First-principles data

compound & symmetry & theory & remark & result \\
\hline
ThCr2Si2-type SrPd$_2$Sb$_2$ (103) surface & - & r2SCAN+rVV10 & - & WF 3.93 eV \\
potassium cyanate & Ima2 & r2SCAN & - & ρ 2.11 g/cc; energy relative to competing phases 53 meV per atom; cohesive energy 5.11 eV atom⁻¹ \\
Sc$_5$In$_2$O$_2$ & Imma & r2SCAN & - & elastic shear modulus 49 GPa; E-modulus 123 GPa \\
γ-bismuth stannate (111) surface & - & r2SCAN & may be polar & surface energy γ 1.31 J/m² \\
beta-molybdenum monoboride (111) surface & - & r2SCAN & on (111), next to B and Mo & energy barrier for dissociating gaseous N$_2$ on the surface (r²SCAN) 0.80 eV; E$_{FS}$(N$_2$ dissociation, adjacent fragments, r²SCAN) -1.53 eV \\
Hf$_2$NiAl$_3$ (20$\bar{2}$1) surface & P6$_3$/mmc & r2SCAN & - & surface energy γ 1.88 J/m² \\
CeRh$_3$B (310) surface & Pm$\bar{3}$m & r2SCAN+rVV10 & - & WF 3.98 eV \\
Ca2AgIn & Pmma & r2SCAN & - & net magnetization 0.00 μB per atom \\